Calculated properties

- sapphire (alumina), N_O–Hᵢ complex, q = 0: r²SCAN (remark: such values missed their lab check, which had only other elements) Al 2p binding energy shift from the defect-free crystal in the initial-state approximation, for one atom 1.9 Å from the defect centre (lower value of 2 site types at this distance) -0.21 eV, initial-state Al 2p core-level binding energy shift relative to the pristine crystal for an atom 1.9 Å from the defect center (higher value of 2 inequivalent site types at that distance) -0.03 eV, initial-state ΔBE(Al 2p) vs. defect-free crystal (single atom at r = 2.0 Å from defect center) -0.33 eV, initial-state ΔBE(Al 2p) vs. defect-free crystal (single atom at r = 2.3 Å from defect center) -0.09 eV, mean initial-state Al 2p binding energy shift of 2 atoms at 2.9 Å from the defect centre, relative to the pristine crystal 0.04 eV